First-principles data

We ran DFT (r2SCAN) on tetragonal V₂Pd₉Zn (space group P4/mmm) and found that its maximum local spin magnetic moment μ_spin within a sphere is 1.62 μB.
When TaCoNi2 (space group Pmmn) is calculated with DFT (r2SCAN), the maximum local spin magnetic moment μ_spin within a sphere is 1.39 μB.
When orthorhombic Ag₂MnSnTe₄ (space group Pmn2₁) is calculated with r²SCAN+rVV10, the maximum local spin magnetic moment μ_spin within a sphere is 4.33 μB and the energy difference E_non-AM − E_AM between the most stable non-altermagnetic and altermagnetic orders is -5.9 meV per magnetic atom.
When tetragonal PbCuF₄ (space group I4/mcm) is calculated with r²SCAN+U, the maximum local spin magnetic moment μ_spin within a sphere is 0.78 μB and the energy difference E_non-AM − E_AM between the most stable non-altermagnetic and altermagnetic orders is -1.0 meV per magnetic atom.
We ran r²SCAN+rVV10 on orthorhombic Rb₂CoSe₂ (space group Ibam) and found that its maximum local spin magnetic moment μ_spin within a sphere is 2.30 μB.
We ran r²SCAN+U on triclinic BiNiO(AsO₄) (space group P-1) and found that its maximum local spin magnetic moment μ_spin within a sphere is 1.71 μB.
When pyrochlore gadolinium pyrogermanate is calculated with DFT (r2SCAN), the maximum local spin magnetic moment μ_spin within a sphere is 6.80 μB, the mean spin splitting ⟨ΔE_s⟩ of the filled bands (topmost 1 eV) is 0.041 eV, the average spin splitting in the lowest 1 eV of unoccupied states is 0.053 eV and the energy difference E_non-AM − E_AM between the most stable non-altermagnetic and altermagnetic orders is 0.0 meV per magnetic atom.
We ran r²SCAN+U on monoclinic MgNi₃(P₂O₇)₂ (space group P2₁/c) and found that its maximum local spin magnetic moment μ_spin within a sphere is 1.73 μB, its mean spin splitting ⟨ΔE_s⟩ of the filled bands (topmost 1 eV) is 0.016 eV, its average spin splitting in the lowest 1 eV of unoccupied states is 0.003 eV and its energy difference E_non-AM − E_AM between the most stable non-altermagnetic and altermagnetic orders is 0.4 meV per magnetic atom.
We ran r²SCAN+U on monoclinic CuMn(SeO₄)₂ (space group C2/m) and found that its maximum local spin magnetic moment μ_spin within a sphere is 4.23 μB.
When triclinic K₅Co₂O₄ (space group P-1) is calculated with DFT (r2SCAN), the maximum local spin magnetic moment μ_spin within a sphere is 2.13 μB.
We ran DFT (r2SCAN) on monoclinic La₈CoIn₂ (space group C2/m) and found that its maximum local spin magnetic moment μ_spin within a sphere is 0.62 μB.
When orthorhombic La₂MnNiSi₄ (space group Amm2) is calculated with DFT (r2SCAN), the maximum local spin magnetic moment μ_spin within a sphere is 3.37 μB.